Q: What does DFT (PBEsol) give for the band of the O-H stretch of weakly hydrogen-bonded OH bonded to Si (the lower in wavenumber of 2 such; 4 modes per cell) on α-cristobalite SiO$_{2}$(101) slab bearing 4.9 single silanols (≡Si-OH) per square nanometer of surface (simulation cell of 1.6 nm²)?
A: The average bond length for the stretching mode is 0.984 angstrom.